| Formula | Space group | Case | experiment | Method | Remark | Formation energy per atom [eV per atom] |
|---|---|---|---|---|---|---|
| ordered In0.6Al0.4P | Imm2 | - | - | DFT-PBE | doubtful: it includes the strain energy of another functional's geometry | -0.40 |
| LiLaVAs2 | Pmmm | spins ferromagnetic | - | DFT-PBEsol | - | -0.70 |
| IrSi | Pm-3m | - | IrSi (Pnma): formation enthalpy -133.89 kJ/mol | DFT-PBEsol | - | -0.33 |
| Hf5CN4 | R-3m | - | - | DFT-PBEsol | doubtful: it includes the strain energy of another functional's geometry | -1.97 |
| Fe3NiP | Pm-3m | - | - | DFT-PBEsol | - | 0.51 |
| Mn3Sn | P6_3/mmc | - | - | revPBE | doubtful: it includes the strain energy of another functional's geometry | 0.17 |
| HfVTiN3 | P3m1 | - | - | MACE-MPA-0 (machine-learned potential) | - | -1.54 |
| Sn5C3Ge2 | P3m1 | - | - | SevenNet-l3i5 (machine-learned potential) | - | 0.65 |
| CoRuCu4 | R-3m | - | - | MACE-MPA-0 (machine-learned potential) | - | 0.80 |
| BaCaSn2O6 | Imm2 | - | - | MACE-MPA-0 (machine-learned potential) | - | -2.33 |
| sodalite-type MgO | - | - | MgO (periclase, Fm-3m): formation enthalpy -143.84 kcal/mol, or -3.1188 eV/atom | DFT-PBEsol | - | -2.62 |
| Hf8C3N3 | C2/m | - | - | DFT (r2SCAN) | - | -1.35 |
| Ta2Mo2SeTe7 | P3m1 | - | - | rev-vdW-DF2 | - | -0.34 |
| CuAu-ordered GaAs0.5Sb0.5 | - | - | - | PET-OMat-S (machine-learned potential) | - | -0.21 |
| Ta2HfMoSe8 | P3m1 | - | - | vdW-DF-cx | doubtful: it includes the strain energy of another functional's geometry | -0.85 |
| LuYCo4 | F-43m | ferromagnetic configuration | - | DFT-PBEsol | doubtful: it includes the strain energy of another functional's geometry | -0.23 |